First-principles data

## tetragonal (P42/nmc) Hf0.5Zr0.5O2 with Y on 12.5% of the cation sites and compensating vacancies on 3.12% of the O sites, clamped to the polar phase's (111) plane at 0% biaxial strain, in its own lowest orientation, one quasi-random Hf14Zr14Y4O62 cell
r2SCAN+rVV10 results
remark: the tetragonal cell is distorted, and is tetragonal only on average
cell volume per cation: 33.86 Å³
mean biaxial stress (tension positive): 1.1 GPa

## β-Si3N4(0001) slab terminated by 6.0 NH2 and 6.0 NH per square nanometer of surface, C atom (in C13H17HfO; bonded to 3 H and O) of the adsorbed product of the step N-H* + Hf(MeCp)2Me(OMe) → N-Hf(MeCp)2(OMe)* + CH4, adsorption density 0.67 nm⁻²
r2SCAN on r2SCAN+rVV10 geometries results
remark: the product may have lower forms
ground-state QTAIM charge of C: 0.56 e
Bader charge on core-ionised C, counting the hole's positive charge: -0.55 e
increase in the adsorbate's Bader electron population with the core hole (an overestimate of the charge transfer): 0.10

## single Cu adatom on monolayer MoS2 under 3% of biaxial tension
transition-state theory on HSE06//r2SCAN+rVV10 with r2SCAN+rVV10's prefactor results
remark: the same calculation in r2SCAN+rVV10 missed its lab check on barriers; the program warned about an electronic state; may depend on the cell and k-mesh
hopping rate per path in the easiest direction at 25 °C: 2.3e+06 s⁻¹
hopping rate per path in the easiest direction at 100 °C: 4e+07 s⁻¹
hopping rate per path in the easiest direction at 250 °C: 1.1e+09 s⁻¹
hopping rate per path in the easiest direction at 400 °C: 6.6e+09 s⁻¹

## the reaction 2 Ni(CO)4(g) + 1/2 Si2H6(g) → Ni2Si(s) + 8 CO(g) + 3/2 H2(g)
ωB97M(2) with measured sublimation enthalpies and rev-vdW-DF2's formation energy of the solid results
remark: the same calculation in ωB97M-V missed its lab check
ΔH(298 K) of reaction: 6.11 eV

## aqueous cleavage of the Si-O bond of Si(OH)3-OAs(OH)2 (a cluster model of arsenic-doped oxide) by water, microsolvated by 3 additional waters, in pure water, associative channel
LC-ωPBE-D3(BJ)/SMD//B3LYP-D4 results
remark: this method missed its lab check
Gibbs free energy of association of the separated reactants into the reactant complex at 25 °C: 5.7 kJ mol⁻¹
G_rel of the 1st TS (forming Si–O bond, 25 °C, zero at separated reactants): 56.9 kJ mol⁻¹
ΔG for forming the first intermediate, an adduct, from the separate reactants at 25 °C: 51.2 kJ mol⁻¹
second-intermediate free energy referenced to the free reactants (adduct, 25 °C): 75.7 kJ mol⁻¹
G(TS3, Si-O breaking + H transfer) − G(separated reactants) at 25 °C: 74.7 kJ mol⁻¹
ΔG of the product complex vs. separated reactants (25 °C): 13.6 kJ mol⁻¹

## indium gallium oxide (amorphous, 1 In per 1 Ga), In atom (bonded to 6 O; to 5 O without the defect; 3.60 Å from the defect) at interstitial H (charge -1; as H on metal; nearest metals Ga at 1.7 Å, In at 2.0 Å, In at 2.7 Å, Ga at 3.0 Å and In at 3.6 Å)
LAK on r2SCAN geometries results
remark: such values missed their lab check, which had only other elements; a learned potential made the glass; usually not the lowest form at this charge
¹¹⁵In quadrupolar coupling constant C_Q: 220 MHz

## elementary step NH2* + O* → NH* + OH* on Ru(10-11)
optB88-vdW//rev-vdW-DF2 results
remark: the same calculation in rev-vdW-DF2 missed its lab check; the barrier may be too low, as DFT didn't follow the whole path
ΔE‡ from the separately adsorbed reactants: 0.93 eV

## reaction OH* → H* + O* on Ni/Si-terminated NiSi(010) (axes b < a < c)
harmonic transition-state theory on rev-vdW-DF2 results
remark: this method missed its lab check on barriers
log₁₀ of the forward rate constant k_f (s⁻¹) at 200 °C: 3.5
log₁₀ of the forward rate constant k_f (s⁻¹) at 300 °C: 5.1
log₁₀ of the forward rate constant k_f (s⁻¹) at 400 °C: 6.2
log₁₀(k_−1/s⁻¹), reverse step, per site with θ = 1 for each reacting adsorbate, T = 300 °C: 0.8

## the aqueous cleavage of the Sc-O bond of Sc(OH)F(H2O)-OSc(OH)2(H2O) (a cluster model of Sc2O3) by OH⁻, 3 further explicit waters, etchant at 1 mol/L, hydrolysis
PBE0-D3(BJ)/SMD//B3LYP-D4 results
remark: this method missed its lab check; the metal has fewer neighbors than in many solids, so may react far more easily than its film; the metal may hold too few waters; ωB97M-V's barriers on metals are below measured ones; forms with a further bridge, which can be much lower, were left out
Gibbs free energy of activation ΔG‡ at 25 °C for the greatest climb from the reactants or any previously reached minimum: 37.4 kJ mol⁻¹
lg(k/s⁻¹) per bond from Eyring theory at 25 °C and c(etchant) = 1 mol/L: 6.2

## vacuum-separated ZrO2 (100) slab containing 6 cation layers and constructed from the monoclinic structure (space group P21/c), 1 substitutional (NH)_O per 28 Å² of each surface
r2SCAN+rVV10 results
remark: not checked against measurements
relative change in interlayer spacing from the bulk value for cation layers 1 and 2 (layer 1 at the surface, mean of the two faces): -5.3 %
relative change in interlayer spacing from the bulk value for cation layers 2 and 3 (layer 1 at the surface, mean of the two faces): -0.3 %
relative change in interlayer spacing from the bulk value for cation layers 3 and 4 (layer 1 at the surface, mean of the two faces): -0.3 %

## 4H-carborundum, technetium dopant on a silicon site, at the h site of Si, total magnetic moment 1 μ_B for q = 0 and 0 μ_B for q = -1
hybrid DFT (HSE06) results
ε(0/−) − E_v: 2.42 eV
E_c − ε(0/−): 0.72 eV

## CaPd2Ge2 in No. 139, r2SCAN-relaxed structure
DFT-PBEsol results
mean Fermi velocity v_F: 6.46 ×10⁵ m/s

## H transfer to the surface, AlH2(N(CH3)3)* → AlH(N(CH3)3)* + H*, on W(110)
r2SCAN+rVV10//rev-vdW-DF2 results
remark: the same calculation in rev-vdW-DF2 missed its lab check
barrier height from the adsorbed reactant to the transition state: 0.09 eV

## CH3O adspecies on the Si termination of C54 TiSi2(111)
rev-vdW-DF2 results
remark: this method missed its lab check
reaction energy to form it from the gases CH4, H2O and H2: 0.12 eV

## ligand dissociation step Co(cyclo[C(CHCH3)CHCHCHCH])(ad) → cyclo[C(CHCH3)CHCHCHCH](ad) + Co(ad) on the Si-terminated (111) facet of CoSi2
rev-vdW-DF2 results
remark: this method puts whole depositions too far uphill
reaction energy for separately adsorbed reactants and products: 0.90 eV

## (2×1)-reconstructed Si(100) surface with each dimer atom capped by a single F, etch step (*Si)2(*SiF)Si• + FNO(g) → (*Si)2(*SiF)SiF + NO(g) (the dangling bond taking F from FNO), A_cell = 1.18 nm²
r2SCAN+rVV10 results
remark: not checked against measurements; other bonds change too
ΔE_rxn with reactants and products at infinite separation: -2.79 eV
energy of the adsorbed products relative to the separated reactants: -3.92 eV
desorption energy E_des of the volatile product: 1.13 eV

## 1T'-molybdenum(IV) telluride, crystal structure from r2SCAN, cell edges b, a, c in order of increasing length
LAK + Boltzmann transport with a constant mean free path results
remark: the same calculation in r2SCAN missed its lab check; without dispersion, so weakly bound layers or chains may lie too far apart; its Fermi surface is small, so slight doping could change this greatly; so anisotropic that a polycrystal's value can lie far from the mean
direction-averaged initial slope dρ_H/dB of the ordinary Hall resistivity at 295 K (negative if electron-like): -70.2 ×10⁻¹⁰ m³/C

## interstitial O in amorphous Ga2O3, at a site where it rests at charge 0 as a peroxide ion, with O bonded to Ga at 1.86 Å, Ga at 2.16 Å, and O bonded to Ga at 1.90 Å, Ga at 2.16 Å
HSE06 (relaxed in HSE06) results
remark: a learned potential made the glass; not checked against measurements, and a related check on crystals missed; the RPA puts such levels lower in energy; one site in one model
E_c − ε(0/2−): 1.28 eV

## process SiHBrI(g) + e⁻ → SiHI(g) + Br⁺(g) + 2e⁻
r2SCAN-D4//ωB97X-D3(BJ) results
remark: not checked against measurements
thermochemical reaction threshold ΔE(0 K): 14.78 eV

## barium-doped ZrO2 in the polar Pca2_1 phase, Ba on 3.12% of cation sites with compensating V_O on 1.56% of O sites, ε_xx = ε_yy = +3% referred to the polar phase's (001) plane, this phase's own lowest-energy orientation, one SQS realization, Zr31BaO63
DFT (LDA) results
remark: not checked against measurements
relative energy with respect to the ferroelectric Pca2_1 film: -24.6 meV per formula unit

## the reaction CH3CC* → CH2CC* + H* on Cu(111)
harmonic transition-state theory on r2SCAN+rVV10//rev-vdW-DF2 results
remark: the same calculation in rev-vdW-DF2 missed its lab check on barriers
log₁₀ of the forward rate constant k_f (s⁻¹) at 200 °C: 0.4
log₁₀ of the forward rate constant k_f (s⁻¹) at 300 °C: 2.4
log₁₀ of the forward rate constant k_f (s⁻¹) at 400 °C: 3.9
log₁₀(k_−1/s⁻¹), reverse step, per site with θ = 1 for each reacting adsorbate, T = 300 °C: 6.7

## gaseous CH3OCH2CHCH3
ωB97M-V//ωB97X-D3(BJ) results
remark: not checked against measurements
AEA to a weakly bound anionic complex of fragments: 1.12 eV

## Ru 2-mer on monolayer hexagonal BN, lowest-energy geometry found, no chemical reaction with the support
r2SCAN+rVV10 results
remark: this method missed its lab check
−E_form per atom of the adsorbed cluster, relative to isolated adatoms (positive = stable): 1.08 eV
E_detach (one atom to an isolated adatom): 2.17 eV
ΔE per atom relative to bulk metal: 4.70 eV
per-atom atomisation energy of the adsorbed cluster into gas-phase atoms, leaving the clean slab: 1.97 eV

## gaseous Re(NMe2)⁺, sextet, cation of: (dimethylamido)rhenium
r2SCAN-D4//ωB97X-D3(BJ) results
remark: a ground state's spin is unsure
electronic spin-state splitting E_quartet − E_sextet: 0.29 eV